We ran r²SCAN on the (11-23) surface of Mg3Rh4Cd (space group R-3m) and found that its work function is 4.17 eV.